Simulation summary

Within r2SCAN+D4, trigonal AlTe3 [P-3m1] is found to have a bulk modulus of 27 GPa.

tetragonal CsZr2AlSiTe2 [I-4m2] was studied in r2SCAN+rVV10, where its bulk modulus equals 61 GPa.

monoclinic CaPbBi2Mn4Al2O16 [Pm] was studied in r2SCAN+U+rVV10, where its bulk modulus equals 129 GPa.

Mo4PdAu3C2 [P-3m1] was studied in r²SCAN, where its bulk modulus equals 199 GPa.